Calculated properties

RPBE gives Al diffusion along the coincident-site Mo(110)/Si3N4(0001) heterointerface (β-Si3N4) (15:2 surface unit cells, twist angle 19.5°, in-plane strain in Si3N4 of 3.6% and 1.5%) (remark: the same calculation in r2SCAN missed its lab check; an idealized interface) a migration energy of the Al–vacancy pair on Mo sites along [-111] of 2.61 eV, a migration energy of the Al–vacancy pair on Mo sites along [1-12] of 2.61 eV, an Al interstitial/interstitialcy migration energy, [-111] direction of 2.74 eV and an Al interstitial/interstitialcy migration energy, [1-12] direction of 2.45 eV.